Computed values

formula & symmetry & functional & result \\
\hline
NiTi$_{2}$B$_{2}$ & P4/mbm, #127 & r²SCAN & titanium 3d occupation number per atom 2.9; normalized first moment of the occupied Ti 3d projected density of states about E$_{F}$ -2.36 eV; nickel 3d occupation number per atom 8.6; normalized first moment of the occupied Ni 3d projected density of states about E$_{F}$ -2.79 eV; boron 2p occupation number per atom 2.7; normalized first moment of the occupied B 2p projected density of states about E$_{F}$ -3.53 eV \\
Bi$_{2}$RbCs$_{2}$Br$_{9}$ & P321, #150 & r2SCAN+SOC & SOC-corrected r2SCAN band gap 1.98 eV \\
InHo$_{2}$ & P6$_{3}$/mmc, #194 & r²SCAN & bandwidth of hyperbolic dispersion 0.00 eV; mean interband ε″ (800–2500 nm) 26 \\
Sr3RhBi3 & C2/m & r2SCAN+rVV10 & plasma energy ħω_p 2.21 eV; r.m.s. Fermi speed 3.42 ×10⁵ m/s; λ × ρ$_{0}$ 37.4 ×10⁻¹⁶ Ω m²; ω$_{p}$,min 1.09 eV; largest intraband plasma frequency 3.24 eV; product of bulk resistivity and mean free path (ρ$_{0λ}$) along the optimal axis 19.4 ×10⁻¹⁶ Ω m² \\